Calculated properties

Calculations on an O vacancy with added S near the interface of amorphous HfO2 on amorphous In2O3 (5.4 Å into the amorphous HfO2 from interface 1) with HSE06 hybrid DFT (remark: one site in one model; this method missed its lab check) yield an isotropic S-33 hyperfine coupling of the atom with the most spin (charge state +3) of 19.4 MHz.
With HSE06 hybrid DFT, we obtain for a Ga dangling bond (backed by three N) with added O near the interface of Al2SiO5 on GaN(0001) (0.8 Å into the GaN from interface 1, the Ga face, (0001), of GaN against Al2SiO5) (remark: one site in one model; the passivant also bonds to other atoms) a net spin moment (charge state +1) of 0.00 μB, a length of the O atom's shortest bond, to O (charge state +1) of 1.451 Å and an intrinsic atomic orbital (IAO) charge of the O atom (charge state +1) of -0.43 e.
Calculations on a Zn atom (with a share of the trapped electrons; neighbours O at 1.96 and 1.97 Å; nearest metal Zn at 2.42 Å; 1.66 Å from the defect) at an O vacancy with one H 4.2 Å away (charge -1; as H on metal; the missing O was bonded to 4 Zn; the metals nearest to the vacant site are Zn at 1.5 Å, Zn at 1.7 Å, In at 2.1 Å, Zn at 2.7 Å and Zn at 3.3 Å) in amorphous In-Ga-Zn-O (In:Ga:Zn = 1:1:4) with LAK on r2SCAN geometries (remark: such values missed their lab check; a learned potential made the glass; it may ionize in a larger cell; metals trap two of the electrons, and in HSE06 such forms are almost never as stable as charge +1) yield a quadrupole coupling C_Q of ⁶⁷Zn of 38.8 MHz and a field-gradient asymmetry η of 0.33.
Calculations on a Hf atom (bonded to 7 O at 2.05 to 2.32 Å; bonded to the added O; 3.2 Å into the amorphous HfO2 from the interface) at interstitial O (charge 0; 2.8 Å into the amorphous HfO2 from the interface) in a stack of amorphous In3GaZn2O8 capped with amorphous HfO2 with HSE06 ΔSCF (remark: atoms' shifts narrowly missed their lab check; one small model of the interface; includes a wider rearrangement of the stack; atoms move off their sites; the frozen core made Hf's shifts 21% too large in test molecules) yield a core-level Hf 4f binding-energy shift (relative to the same atom without the defect) of -0.04 eV.
With RPBE, we obtain for a 3-atom Ag cluster on Mo(110), with half a layer of O in threefold hollows (2×1) (lowest form found, unreacted with the surface) (remark: the same calculation in r2SCAN+rVV10 missed its lab check; rests on an intact structure that is metastable against reacting with the surface) an energy to detach one atom as an isolated adatom of 0.20 eV.
Calculations on the aqueous cleavage of the Si-C bond of Si(OH)F2-CH3 (a cluster model of a low-k organosilicate) by HF with H3O⁺ (3 further explicit waters, etchant at 1 mol/L, its parts already together, associative path) with LC-ωPBE-D3(BJ)/SMD//B3LYP-D4 (remark: this method missed its lab check; the change with temperature is unreliable) yield a log10 of the Eyring rate per bond in s⁻¹ (80 °C, 1 mol/L of preassociated etchant) of -11.4.
With G0W0@ωB97X-D3(BJ)//ωB97X-D3(BJ), we obtain for gaseous PCl2(NiPr2) (name: dichloro(diisopropylamino)phosphine) (remark: not checked against measurements) a binding energy of occupied level 25 (counted from the highest, with levels of like energy grouped) of 25.8 eV and a binding energy of occupied level 26 (counted from the highest, with levels of like energy grouped) of 28.8 eV.
With r2SCAN+rVV10, we obtain for the band of the O-H stretch of hydrogen-bonded OH bonded to Ga and In (the lower in wavenumber of 2 such; one mode per cell) at the reacting site after the step O-H* + O-WF5* → (O)2WF4* + HF (earlier: WF6 binds at O-H and loses F as HF) on a-InGaZnO4 with 6.9 surface OH sites per nm² (cell area 1.2 nm²) (remark: not checked against measurements; one small patch, and a learned potential made the glass; the product may have lower forms) an infrared intensity (per cell, field normal to the surface) of 18 km/mol.
With r2SCAN+rVV10, we obtain for the reaction Te-O + H2O → Te-OH + H-O of one molecule with one Te-O bond in amorphous TeO2 (at one 2.13 Å bond picked as typical, with the attacked Te bonded to 4 O, and the leaving O to 2 Te at an angle of 132° to the bond, with the molecule beside it, before it reacts) (remark: a learned potential made the glass; other bonds change too) a Bader charge of the attacked Te of 2.36 e, a Bader charge of the leaving O of -1.17 e, a Bader charge of the molecule's O of -1.31 e and a Bader charge of the transferred H of 0.66 e.
With HSE06 hybrid DFT, we obtain for a single F-for-O substitution in an amorphous oxide with cation composition In:Ga:Zn = 3:2:1 (at the oxygen site bound to gallium at 1.98 and 2.11 Å and to indium at 2.12 and 2.19 Å prior to defect formation) (remark: a learned potential made the glass; not checked against measurements; one site in one model) a Fermi level, counted upwards from the conduction band minimum, at which the ion takes two electrons and parts into a neutral O vacancy and a distant ion (charge +1) of 0.58 eV.
Calculations on a Ga atom (neighbours O at 1.82, 1.89 and 1.94 Å; H at 1.60 Å; nearest metal Zn at 3.19 Å; 1.6 Å from the defect) at an O vacancy holding one H (charge -1; as H on metal; the missing O was bonded to 1 In, 1 Ga and 1 Zn; nearest metals Ga at 1.8 Å, Zn at 2.1 Å, In at 2.6 Å, Zn at 3.0 Å and Ga at 3.2 Å) in amorphous In-Ga-Zn-O (In:Ga:Zn = 1:2:1) with HSE06 on r2SCAN geometries (remark: such values missed their lab check; a learned potential made the glass; it may ionize in a larger cell; metals trap two of the electrons, and in HSE06 such forms are almost never as stable as charge +1) yield a quadrupole coupling C_Q of ⁷¹Ga of -24.7 MHz and a field-gradient asymmetry η of 0.68.
With HISS, we obtain for an O vacancy with added 2 H near the interface of SiO2 on Si0.5Ge0.5(001) strained to Si (0.3 Å from interface 1 on the Si0.5Ge0.5 side) (remark: one site in one model; not checked against measurements) a binding energy (positive if bound) relative to 2 free H atoms (charge 0 before and after) of 5.19 eV, a binding energy (positive if bound) relative to 2 free H atoms (Fermi level at the VBM of Si0.5Ge0.5) of 5.19 eV, a binding energy (positive if bound) relative to 2 free H atoms (Fermi level at mid-gap of Si0.5Ge0.5) of 5.19 eV and a binding energy (positive if bound) relative to 2 free H atoms (Fermi level at the CBM of Si0.5Ge0.5) of 5.19 eV.
Calculations on a Ga atom (bonded to 5 O; to 4 O without the defect; 2.36 Å from the defect) at interstitial H (charge -1; as a hydroxyl; nearest metals Ga at 2.4 Å, Ga at 2.5 Å, Ga at 2.5 Å, Ga at 2.6 Å and Zn at 2.6 Å) in gallium zinc oxide (amorphous, 5 Ga per 1 Zn) with LAK on r2SCAN geometries (remark: such values missed their lab check; a learned potential made the glass; metals trap two of the electrons; includes a lasting rearrangement of the glass) yield a quadrupole coupling C_Q of ⁷¹Ga of -22.4 MHz.
Calculations on gaseous BEtCl2 (name: dichloro(ethyl)borane) with binary-encounter-Bethe (BEB) theory on G0W0 levels//ωB97X-D3(BJ) (remark: not checked against measurements) yield an electron energy at the peak of the ionization cross section of 71 eV.
With r2SCAN meta-GGA, we obtain for an O atom (bonded to 3 In at 2.11 to 2.14 Å) in indium zinc oxide (amorphous, 5 In per 1 Zn) (pristine, quenched model 6) (remark: such values missed their lab check; a learned potential made the glass) a quadrupole coupling C_Q of ¹⁷O of 4.75 MHz and a field-gradient asymmetry η of 0.20.
Calculations on the band of the rock of CH3 bonded to Si (the highest in wavenumber of 3 such; 3 modes per cell) at the reacting site before the step O-SiMe3* + MgCp2 → O-Mg(C5H5)* + Si(C5H5)Me3 (earlier: SiMe3(NMe2) binds at O-H and loses NMe2 as HNMe2) on α-cristobalite SiO2(101) with a single-silanol density of 4.9 nm⁻² (cell area 1.6 nm²) with r2SCAN+rVV10 (remark: such values missed their lab check in r2SCAN+rVV10) yield a harmonic wavenumber (intensity-weighted mean) of 857 cm-1 and a harmonic wavenumber with D in place of H of 751 cm-1.